Relaxed structures from a DFT study of Rh at the Σ3 (111)[1-10] symmetric tilt grain boundary in fcc Cu

They can include metastable forms and reference structures, such as a clean host or a free molecule. Learned potentials proposed many of the starting structures, and made any amorphous part.

A periodic cell (Cu143Rh), relaxed in r2SCAN with the first 12 atoms held:
144
Lattice="7.5851 -4.3793 0 7.5851 4.3793 0 0 0 24.7719" pbc="T T T"
Cu 5.057 -2.19 0
Cu 7.585 -2.19 0
Cu 10.113 -2.19 0
Cu 1.264 0 0
Cu 3.793 0 0
Cu 6.321 0 0
Cu 8.849 0 0
Cu 11.378 0 0
Cu 13.906 0 0
Cu 5.057 2.19 0
Cu 7.585 2.19 0
Cu 10.113 2.19 0
Cu 6.314 -2.916 2.067
Cu 8.844 -2.916 2.066
Cu 2.523 -0.727 2.066
Cu 5.051 -0.727 2.066
Cu 7.579 -0.727 2.066
Cu 10.108 -0.726 2.066
Cu 12.636 -0.726 2.066
Cu 3.787 1.463 2.066
Cu 6.315 1.463 2.066
Cu 8.843 1.463 2.066
Cu 11.372 1.463 2.066
Cu 7.579 3.653 2.066
Cu 7.574 -3.643 4.126
Cu 3.782 -1.454 4.126
Cu 6.31 -1.453 4.128
Cu 8.838 -1.454 4.126
Cu 11.368 -1.452 4.127
Cu 2.519 0.736 4.126
Cu 5.047 0.736 4.128
Cu 7.573 0.735 4.127
Cu 10.104 0.735 4.128
Cu 12.63 0.736 4.128
Cu 6.311 2.926 4.126
Cu 8.839 2.925 4.126
Cu 5.04 -2.18 6.189
Cu 7.57 -2.181 6.187
Cu 10.101 -2.181 6.186
Cu 1.251 0.008 6.184
Cu 3.78 0.009 6.187
Cu 6.306 0.008 6.195
Cu 8.835 0.006 6.19
Cu 11.363 0.008 6.195
Cu 13.891 0.008 6.187
Cu 5.045 2.199 6.19
Cu 7.571 2.196 6.186
Cu 10.1 2.196 6.187
Cu 6.297 -2.906 8.247
Cu 8.831 -2.908 8.243
Cu 2.511 -0.72 8.243
Cu 3.778 1.473 8.248
Cu 8.83 1.466 8.248
Cu 7.566 3.66 8.243
Cu 5.034 -0.717 8.256
Cu 7.565 -0.724 8.256
Cu 10.094 -0.723 8.256
Cu 12.627 -0.716 8.256
Cu 6.305 1.473 8.256
Cu 11.355 1.473 8.256
Cu 7.547 -3.628 10.286
Cu 8.825 -1.454 10.32
Cu 3.762 -1.442 10.322
Cu 6.289 -1.444 10.315
Cu 11.362 -1.443 10.315
Cu 5.039 0.749 10.315
Cu 7.563 0.735 10.315
Cu 10.088 0.735 10.315
Cu 12.612 0.749 10.315
Cu 2.519 0.752 10.289
Cu 6.304 2.937 10.32
Cu 8.826 2.917 10.289
Cu 5.015 -2.166 12.387
Cu 7.533 -2.154 12.387
Cu 10.11 -2.153 12.387
Rh 1.234 0.017 12.388
Cu 3.791 0.028 12.387
Cu 6.292 0.015 12.387
Cu 8.821 0.001 12.387
Cu 11.35 0.017 12.387
Cu 13.849 0.027 12.387
Cu 5.042 2.214 12.387
Cu 7.552 2.174 12.387
Cu 10.089 2.177 12.387
Cu 7.548 -3.628 14.486
Cu 8.827 -1.454 14.453
Cu 3.763 -1.443 14.454
Cu 6.29 -1.444 14.459
Cu 11.364 -1.444 14.459
Cu 5.04 0.748 14.458
Cu 7.564 0.734 14.459
Cu 10.09 0.735 14.458
Cu 12.613 0.749 14.459
Cu 2.52 0.751 14.485
Cu 6.305 2.936 14.453
Cu 8.827 2.916 14.485
Cu 6.298 -2.906 16.527
Cu 8.831 -2.908 16.53
Cu 2.511 -0.72 16.53
Cu 5.035 -0.718 16.517
Cu 7.567 -0.725 16.517
Cu 10.096 -0.723 16.517
Cu 12.628 -0.717 16.517
Cu 3.779 1.473 16.526
Cu 6.306 1.472 16.517
Cu 8.832 1.465 16.525
Cu 11.356 1.473 16.517
Cu 7.566 3.66 16.53
Cu 5.041 -2.181 18.584
Cu 7.571 -2.181 18.587
Cu 10.101 -2.181 18.586
Cu 1.251 0.008 18.59
Cu 3.78 0.008 18.585
Cu 6.307 0.007 18.578
Cu 8.836 0.005 18.583
Cu 11.364 0.008 18.578
Cu 13.891 0.008 18.587
Cu 5.046 2.199 18.583
Cu 7.571 2.196 18.586
Cu 10.1 2.197 18.585
Cu 7.573 -3.643 20.648
Cu 3.782 -1.453 20.646
Cu 6.309 -1.453 20.645
Cu 8.838 -1.454 20.647
Cu 11.368 -1.452 20.645
Cu 2.519 0.737 20.647
Cu 5.047 0.736 20.644
Cu 7.573 0.735 20.645
Cu 10.103 0.735 20.644
Cu 12.63 0.736 20.645
Cu 6.31 2.926 20.647
Cu 8.839 2.925 20.647
Cu 6.314 -2.915 22.706
Cu 8.843 -2.916 22.706
Cu 2.522 -0.726 22.707
Cu 5.05 -0.726 22.706
Cu 7.578 -0.727 22.707
Cu 10.107 -0.726 22.706
Cu 12.636 -0.725 22.706
Cu 3.787 1.464 22.706
Cu 6.315 1.463 22.706
Cu 8.843 1.463 22.706
Cu 11.371 1.464 22.707
Cu 7.579 3.653 22.706

A periodic cell (Cu143Rh), relaxed in r2SCAN with the first 12 atoms held:
144
Lattice="7.5851 -4.3793 0 7.5851 4.3793 0 0 0 24.7719" pbc="T T T"
Cu 5.057 -2.19 0
Cu 7.585 -2.19 0
Cu 10.113 -2.19 0
Cu 1.264 0 0
Cu 3.793 0 0
Cu 6.321 0 0
Cu 8.849 0 0
Cu 11.378 0 0
Cu 13.906 0 0
Cu 5.057 2.19 0
Cu 7.585 2.19 0
Cu 10.113 2.19 0
Cu 6.314 -2.916 2.067
Cu 8.843 -2.916 2.066
Cu 2.523 -0.727 2.065
Cu 5.051 -0.727 2.066
Cu 7.579 -0.726 2.067
Cu 10.107 -0.727 2.066
Cu 12.636 -0.725 2.067
Cu 3.788 1.463 2.065
Cu 6.316 1.463 2.066
Cu 8.842 1.462 2.066
Cu 11.372 1.463 2.066
Cu 7.579 3.653 2.066
Cu 7.574 -3.643 4.126
Cu 3.782 -1.455 4.126
Cu 6.308 -1.452 4.127
Cu 8.838 -1.454 4.126
Cu 11.369 -1.454 4.125
Cu 2.518 0.736 4.123
Cu 5.048 0.736 4.126
Cu 7.574 0.736 4.132
Cu 10.103 0.733 4.127
Cu 12.631 0.736 4.132
Cu 6.313 2.927 4.127
Cu 8.839 2.924 4.125
Cu 5.038 -2.179 6.193
Cu 7.564 -2.178 6.185
Cu 10.098 -2.18 6.183
Cu 1.248 0.008 6.183
Cu 3.779 0.008 6.183
Cu 6.302 0.011 6.193
Cu 8.833 0.005 6.193
Cu 11.363 0.005 6.193
Cu 13.894 0.012 6.193
Cu 5.046 2.201 6.186
Cu 7.573 2.2 6.193
Cu 10.098 2.192 6.186
Cu 8.814 -2.899 8.227
Cu 2.509 -0.737 8.228
Cu 3.789 1.48 8.228
Cu 6.296 -2.905 8.255
Cu 5.035 -0.718 8.258
Cu 7.56 -0.716 8.255
Cu 10.094 -0.722 8.257
Cu 12.628 -0.715 8.255
Cu 6.307 1.474 8.255
Cu 8.829 1.464 8.255
Cu 11.358 1.464 8.255
Cu 7.568 3.662 8.257
Cu 7.536 -3.636 10.322
Cu 3.782 -1.471 10.322
Cu 6.297 -1.446 10.322
Cu 8.813 -1.425 10.322
Cu 11.37 -1.424 10.322
Rh 2.506 0.742 10.314
Cu 5.061 0.744 10.322
Cu 7.562 0.742 10.322
Cu 10.091 0.741 10.322
Cu 12.62 0.743 10.322
Cu 6.3 2.933 10.322
Cu 8.814 2.907 10.322
Cu 5.033 -2.177 12.394
Cu 7.558 -2.174 12.391
Cu 10.086 -2.16 12.414
Cu 1.225 0.008 12.414
Cu 3.777 0.009 12.415
Cu 6.298 0.014 12.394
Cu 8.821 0.02 12.394
Cu 11.352 0.02 12.394
Cu 13.874 0.014 12.394
Cu 5.03 2.205 12.392
Cu 7.555 2.202 12.394
Cu 10.087 2.205 12.392
Cu 7.561 -3.637 14.466
Cu 3.775 -1.451 14.466
Cu 6.301 -1.449 14.457
Cu 8.826 -1.445 14.466
Cu 11.359 -1.445 14.465
Cu 2.508 0.742 14.462
Cu 5.04 0.741 14.466
Cu 7.564 0.741 14.461
Cu 10.093 0.742 14.457
Cu 12.621 0.742 14.461
Cu 6.301 2.931 14.457
Cu 8.827 2.928 14.465
Cu 6.304 -2.909 16.522
Cu 8.833 -2.91 16.523
Cu 2.513 -0.721 16.522
Cu 5.042 -0.722 16.524
Cu 7.567 -0.721 16.522
Cu 10.098 -0.72 16.525
Cu 12.629 -0.72 16.522
Cu 3.777 1.469 16.522
Cu 6.307 1.47 16.523
Cu 8.834 1.466 16.522
Cu 11.361 1.466 16.522
Cu 7.569 3.658 16.525
Cu 5.043 -2.182 18.585
Cu 7.572 -2.182 18.584
Cu 10.1 -2.182 18.585
Cu 1.251 0.007 18.585
Cu 3.78 0.007 18.584
Cu 6.308 0.008 18.585
Cu 8.835 0.006 18.585
Cu 11.366 0.007 18.586
Cu 13.893 0.009 18.585
Cu 5.044 2.197 18.583
Cu 7.573 2.196 18.586
Cu 10.101 2.197 18.583
Cu 7.575 -3.643 20.647
Cu 3.782 -1.454 20.647
Cu 6.311 -1.454 20.644
Cu 8.839 -1.454 20.647
Cu 11.367 -1.455 20.647
Cu 2.518 0.736 20.644
Cu 5.046 0.736 20.647
Cu 7.575 0.736 20.648
Cu 10.103 0.735 20.645
Cu 12.632 0.736 20.648
Cu 6.311 2.925 20.645
Cu 8.839 2.926 20.647
Cu 6.315 -2.915 22.706
Cu 8.844 -2.916 22.706
Cu 2.523 -0.726 22.706
Cu 5.052 -0.727 22.707
Cu 7.578 -0.727 22.706
Cu 10.107 -0.726 22.706
Cu 12.636 -0.727 22.706
Cu 3.786 1.463 22.707
Cu 6.315 1.464 22.707
Cu 8.844 1.463 22.706
Cu 11.371 1.463 22.707
Cu 7.579 3.653 22.706

A slab (Cu143Rh), relaxed in r2SCAN with the first 12 atoms held:
144
Lattice="7.5851 -4.3793 0 7.5851 4.3793 0 0 0 35.64" pbc="T T F"
Cu 5.057 -2.19 18.85
Cu 7.586 -2.19 18.85
Cu 10.114 -2.19 18.85
Cu 1.265 0 18.85
Cu 3.793 0 18.85
Cu 6.322 0 18.85
Cu 8.85 0 18.85
Cu 11.378 0 18.85
Cu 13.907 0 18.85
Cu 5.057 2.189 18.85
Cu 7.586 2.189 18.85
Cu 10.114 2.189 18.85
Cu 1.268 0.034 6.437
Cu 7.56 2.174 6.437
Cu 10.145 2.174 6.436
Cu 5.069 -2.195 6.462
Cu 7.59 -2.178 6.463
Cu 10.115 -2.178 6.463
Cu 3.799 0.003 6.469
Cu 6.314 -0.003 6.463
Cu 8.852 -0.003 6.469
Cu 11.391 -0.003 6.462
Cu 13.906 0.003 6.47
Cu 5.051 2.184 6.463
Cu 7.571 -3.621 8.514
Cu 3.823 -1.457 8.513
Cu 6.321 -1.458 8.515
Cu 8.85 -1.46 8.515
Cu 11.379 -1.457 8.515
Cu 5.06 0.733 8.515
Cu 7.571 0.706 8.513
Cu 10.129 0.706 8.513
Cu 12.64 0.733 8.515
Cu 2.544 0.758 8.513
Cu 6.292 2.922 8.514
Rh 8.85 2.922 8.488
Cu 6.316 -2.915 10.58
Cu 8.85 -2.92 10.577
Cu 2.54 -0.721 10.597
Cu 5.062 -0.724 10.58
Cu 7.586 -0.734 10.579
Cu 10.113 -0.734 10.579
Cu 12.637 -0.724 10.58
Cu 8.85 1.449 10.597
Cu 3.799 1.464 10.579
Cu 6.324 1.463 10.577
Cu 11.376 1.463 10.576
Cu 7.574 3.658 10.598
Cu 5.054 -2.185 12.644
Cu 7.585 -2.192 12.644
Cu 10.115 -2.191 12.644
Cu 3.797 0.004 12.649
Cu 6.325 0.003 12.644
Cu 8.85 -0.003 12.649
Cu 11.374 0.003 12.644
Cu 5.06 2.194 12.644
Cu 1.265 0.002 12.652
Cu 13.903 0.004 12.65
Cu 7.585 2.191 12.652
Cu 10.114 2.191 12.651
Cu 7.585 -3.649 14.715
Cu 3.793 -1.458 14.714
Cu 6.322 -1.459 14.709
Cu 8.85 -1.461 14.713
Cu 11.378 -1.459 14.709
Cu 2.53 0.731 14.716
Cu 5.059 0.732 14.713
Cu 7.586 0.73 14.716
Cu 10.113 0.731 14.714
Cu 12.64 0.732 14.712
Cu 6.322 2.921 14.715
Cu 8.85 2.921 14.717
Cu 6.32 -2.918 16.779
Cu 8.848 -2.919 16.78
Cu 2.528 -0.729 16.781
Cu 5.057 -0.729 16.779
Cu 7.584 -0.729 16.779
Cu 10.113 -0.729 16.778
Cu 12.64 -0.729 16.779
Cu 3.792 1.462 16.779
Cu 6.32 1.461 16.78
Cu 8.849 1.461 16.781
Cu 11.377 1.461 16.78
Cu 7.584 3.651 16.781
Cu 6.323 -2.92 20.92
Cu 8.851 -2.92 20.921
Cu 2.53 -0.73 20.921
Cu 5.059 -0.73 20.92
Cu 7.587 -0.73 20.92
Cu 10.115 -0.73 20.92
Cu 12.644 -0.73 20.92
Cu 3.794 1.459 20.921
Cu 6.323 1.459 20.921
Cu 8.851 1.46 20.922
Cu 11.38 1.459 20.921
Cu 7.587 3.649 20.921
Cu 7.589 -3.65 22.986
Cu 3.796 -1.461 22.986
Cu 6.324 -1.461 22.986
Cu 8.853 -1.46 22.986
Cu 11.381 -1.46 22.986
Cu 2.532 0.729 22.986
Cu 5.06 0.729 22.986
Cu 7.588 0.729 22.986
Cu 10.117 0.729 22.986
Cu 12.646 0.729 22.986
Cu 6.324 2.919 22.986
Cu 8.853 2.919 22.987
Cu 5.061 -2.19 25.052
Cu 7.589 -2.19 25.052
Cu 10.117 -2.19 25.052
Cu 1.268 0 25.052
Cu 3.796 0 25.051
Cu 6.324 0 25.052
Cu 8.853 0 25.051
Cu 11.382 0 25.052
Cu 13.91 0 25.051
Cu 5.06 2.189 25.052
Cu 7.589 2.189 25.052
Cu 10.117 2.189 25.052
Cu 6.323 -2.919 27.111
Cu 8.851 -2.918 27.111
Cu 2.53 -0.729 27.111
Cu 5.058 -0.729 27.111
Cu 7.587 -0.728 27.111
Cu 10.115 -0.729 27.111
Cu 12.644 -0.729 27.111
Cu 3.794 1.461 27.111
Cu 6.322 1.461 27.111
Cu 8.851 1.461 27.111
Cu 11.379 1.461 27.111
Cu 7.587 3.651 27.111
Cu 7.589 -3.649 29.153
Cu 3.797 -1.46 29.153
Cu 6.325 -1.46 29.153
Cu 8.853 -1.46 29.154
Cu 11.382 -1.46 29.153
Cu 2.532 0.73 29.154
Cu 5.061 0.73 29.154
Cu 7.589 0.73 29.154
Cu 10.117 0.73 29.153
Cu 12.646 0.73 29.153
Cu 6.325 2.919 29.153
Cu 8.853 2.919 29.153

A slab (Cu143Rh), relaxed in r2SCAN with the first 12 atoms held:
144
Lattice="7.5851 -4.3793 0 7.5851 4.3793 0 0 0 35.64" pbc="T T F"
Cu 5.057 -2.19 18.85
Cu 7.586 -2.19 18.85
Cu 10.114 -2.19 18.85
Cu 1.265 0 18.85
Cu 3.793 0 18.85
Cu 6.322 0 18.85
Cu 8.85 0 18.85
Cu 11.378 0 18.85
Cu 13.907 0 18.85
Cu 5.057 2.189 18.85
Cu 7.586 2.189 18.85
Cu 10.114 2.189 18.85
Cu 5.056 -2.188 6.481
Cu 7.584 -2.189 6.481
Cu 10.112 -2.189 6.481
Cu 1.263 0.001 6.481
Cu 3.791 0.001 6.481
Cu 6.32 0.001 6.481
Cu 8.848 0.001 6.481
Cu 11.376 0.001 6.481
Cu 13.905 0.001 6.481
Cu 5.056 2.191 6.481
Cu 7.584 2.191 6.481
Cu 10.112 2.191 6.481
Cu 7.583 -3.648 8.523
Cu 3.79 -1.458 8.523
Cu 6.319 -1.458 8.523
Cu 8.847 -1.458 8.523
Cu 11.375 -1.458 8.523
Cu 2.526 0.732 8.523
Cu 5.054 0.732 8.523
Cu 7.583 0.732 8.523
Cu 10.111 0.732 8.523
Cu 12.639 0.732 8.523
Cu 6.318 2.921 8.523
Cu 8.847 2.921 8.523
Cu 6.322 -2.92 10.583
Cu 8.851 -2.92 10.582
Cu 2.529 -0.73 10.582
Cu 5.058 -0.73 10.582
Cu 7.586 -0.731 10.582
Cu 10.115 -0.73 10.582
Cu 12.643 -0.73 10.582
Cu 3.794 1.459 10.582
Cu 6.322 1.46 10.582
Cu 8.851 1.459 10.582
Cu 11.379 1.46 10.582
Cu 7.586 3.649 10.582
Cu 5.057 -2.19 12.648
Cu 7.586 -2.19 12.648
Cu 10.114 -2.189 12.648
Cu 1.264 0 12.648
Cu 3.793 0 12.647
Cu 6.321 0 12.648
Cu 8.85 0 12.648
Cu 11.378 0 12.648
Cu 13.906 0 12.648
Cu 5.057 2.19 12.648
Cu 7.585 2.19 12.648
Cu 10.114 2.19 12.648
Cu 7.584 -3.649 14.714
Cu 3.792 -1.459 14.715
Cu 6.32 -1.459 14.715
Cu 8.848 -1.459 14.714
Cu 11.376 -1.459 14.715
Cu 2.527 0.731 14.713
Cu 5.056 0.73 14.715
Cu 7.584 0.731 14.715
Cu 10.112 0.731 14.714
Cu 12.641 0.731 14.715
Cu 6.32 2.92 14.715
Cu 8.848 2.921 14.715
Cu 6.32 -2.918 16.78
Cu 8.849 -2.919 16.779
Cu 2.527 -0.729 16.779
Cu 5.056 -0.729 16.78
Cu 7.584 -0.73 16.78
Cu 10.112 -0.729 16.78
Cu 12.641 -0.729 16.78
Cu 3.791 1.46 16.779
Cu 6.32 1.461 16.78
Cu 8.848 1.46 16.78
Cu 11.376 1.461 16.78
Cu 7.584 3.65 16.78
Cu 6.321 -2.92 20.922
Cu 8.85 -2.92 20.92
Cu 2.53 -0.731 20.92
Cu 5.058 -0.73 20.922
Cu 7.586 -0.73 20.922
Cu 10.115 -0.731 20.921
Cu 12.644 -0.73 20.922
Cu 3.795 1.459 20.92
Cu 6.323 1.459 20.922
Cu 8.85 1.458 20.922
Cu 11.38 1.458 20.922
Cu 7.587 3.649 20.921
Cu 7.584 -3.649 22.984
Cu 3.793 -1.462 22.984
Cu 6.321 -1.46 22.988
Cu 8.849 -1.459 22.984
Cu 11.38 -1.459 22.984
Cu 2.529 0.73 22.98
Cu 5.059 0.731 22.984
Cu 7.586 0.73 22.991
Cu 10.114 0.728 22.988
Cu 12.643 0.729 22.991
Cu 6.323 2.92 22.988
Cu 8.85 2.917 22.984
Cu 10.111 -2.186 25.041
Cu 1.26 0 25.041
Cu 3.792 0 25.041
Cu 5.052 -2.186 25.057
Cu 7.583 -2.188 25.053
Cu 6.316 0.002 25.057
Cu 8.847 -0.002 25.057
Cu 11.375 -0.001 25.057
Cu 13.906 0.003 25.057
Cu 5.055 2.192 25.053
Cu 7.585 2.192 25.057
Cu 10.111 2.19 25.053
Cu 6.319 -2.917 27.115
Cu 8.843 -2.916 27.097
Cu 2.527 -0.735 27.097
Cu 5.051 -0.726 27.119
Cu 7.582 -0.729 27.115
Cu 10.113 -0.735 27.118
Cu 12.642 -0.729 27.115
Cu 3.797 1.464 27.097
Cu 6.32 1.462 27.115
Cu 8.849 1.459 27.115
Cu 11.376 1.459 27.115
Cu 7.589 3.653 27.118
Cu 7.565 -3.645 29.174
Cu 3.802 -1.484 29.174
Cu 6.317 -1.457 29.16
Cu 8.835 -1.445 29.174
Cu 11.396 -1.444 29.174
Rh 2.531 0.728 29.171
Cu 5.082 0.734 29.174
Cu 7.588 0.728 29.154
Cu 10.116 0.721 29.16
Cu 12.645 0.728 29.154
Cu 6.33 2.922 29.16
Cu 8.845 2.896 29.174
